Simulation summary

crystal	symmetry	system	functional	E_surf [J/m^2]
NiGa2	Fm-3m	(111) surface, no spin	r2SCAN	1.24
tetragonal AgCdAlTe3(001) surface	I-42d, #122	-	r2SCAN+rVV10	0.44